Simulation summary

Ga2NAs (P3m1) was studied in r2SCAN (remark: doubtful: it includes the strain energy of another functional's geometry), where its formation energy from the elements equals -0.18 eV per atom.

Within PET-OMat-S (machine-learned potential), a neutral vacant tellurium site in a sheet of GaTe (gallium monotelluride) (36-atom supercell, Te-rich conditions) is found to have a defect formation energy of 2.44 eV.

Within MACE-MPA-0 (machine-learned potential), a neutral titanium antisite on the zirconium site in Zr2TiHfO8 (I-42m, no. 121) (48-atom cell, chemical potentials of the pure elements) is found to have a defect formation energy of 1.31 eV.

Within PBEsol, the (001) facet of PdCoFe2 (Cmcm, no. 63) (film 8.1 angstroms in thickness) is found to have a magnetic moment per atom of 1.98 μB/atom.

Within PBE, Zr substituting for Sc in ScCo2 (Fd-3m) (25% Zr) is found to have a lattice parameter a of 6.893 angstrom, a mean distance between the dopant and its 16 nearest neighbours of 2.891 angstrom and a volume change per atom of 0.089 %.

Within Stillinger-Weber (force field), an atomically thin sheet of Mo3Se2STe3 is found to have a mixing energy relative to isostructural MoSTe and MoSeTe sheets of 2.294 meV/atom.

Within LDA, Cd2SO (P4/mmm, no. 123) is found to have an average volume per atom of 15.8 Å^3/atom.

Within PBE, the (100) facet of BiNa2SbO4 (C2, no. 5) (film 8.8 angstroms in thickness) is found to have an average distance from each atom to its closest neighbor of 2.125 angstrom, a height difference between the highest and lowest nuclei in the film of 8.033 angstrom and a minimum distance between any two atoms of 1.986 angstrom.

Within PET-MAD-S 1.6+D3(BJ) (machine-learned potential), the (110) facet of sylvite (muriate of potash) (film 13.5 angstroms in thickness) is found to have a specific surface energy of 0.39 J/m2. When KCl (Fm-3m) is measured, the surface energy is 0.11 J/m² (298 K).

Within PBEsol, an atomically thin sheet of Bi3SbSe3Te3 is found to have a conduction-band effective mass of 0.10 mₑ.

Within PBEsol, the (110) facet of galena (lead monosulfide) (film 12.5 angstroms in thickness) is found to have a specific surface energy of 0.42 J/m2.

The (010) facet of MoW (Cmmm, no. 65) (film 11.1 angstroms in thickness) was studied in rev-vdW-DF2, where its D(E) averaged from about 0.2 eV below to about 0.2 eV above E_F equals 0.796 states/eV per atom.

Within LDA, the (110) facet of TiHfN2 (P4/mmm, no. 123) (film 4.3 angstroms in thickness) is found to have a specific surface energy of 1.78 J/m2.

In6P4SbAs (C222, no. 21) was studied in HSE06 (remark: doubtful: it includes the strain energy of another functional's geometry), where its mixing energy relative to In3P2As and In3P2Sb in the I-4m2 structure equals 2.640 meV/atom.

Within revPBE, the (110) facet of NiPdCoMn (Pmm2, no. 25) (film 8.5 angstroms in thickness) is found to have a D(E) averaged from about 0.2 eV below to about 0.2 eV above E_F of 0.887 states/eV per atom, a degree of spin polarisation around E_F of -60.96 % and a maximum site-projected spin moment of 3.993 μB.

In2Ga2Te2SeS (Cm) was studied in MACE-MPA-0+D3(BJ) (machine-learned potential), where its average volume per atom equals 29.0 Å^3/atom.

Within PBE+D3(BJ), an atomically thin sheet of BiSbS3 (P2_1/m, no. 11) (2L) is found to have an ionization potential of 5.85 eV.

Within PBEsol, the (001) facet of CoRu3 (C2/m, no. 12) (film 13.7 angstroms in thickness) is found to have a computed energy gap of 0.00 eV.

A neutral F vacancy in AgAuF4 (I4/mcm) (24-atom cell, from the pure elements) was studied in SevenNet-l3i5 (machine-learned potential), where its defect formation energy equals 2.34 eV.

Boron incorporated on the carbon sublattice in LiC6 (Cmmm, no. 65) (site fraction 1/24) was studied in PBE, where its energy of substitution equals -0.78 eV.

In2ZnMg3 (P-62m, no. 189) was studied in r2SCAN, where its lowest zone-center optical phonon frequency (negative if imaginary) equals 69.00 cm^-1.

The (110) surface of CoNiAl2 (P4/mmm) (11.9 Å film) was studied in PET-OMat-S (machine-learned potential), where its specific surface energy equals 1.76 J/m2.

Within rVV10, the (001) surface of β-TaNO (P21/c) (10.3 Å film) is found to have a computed energy gap of 1.82 eV. When bulk TaNO (P21/c) is measured, the band gap is 2.5 eV (approximate value).

Within PBE, a neutral vacant cobalt site in CoMnNa2As2 (P-4m2, no. 115) (24-atom cell, chemical potentials of the pure elements) (remark: doubtful) is found to have a defect formation energy of 0.61 eV.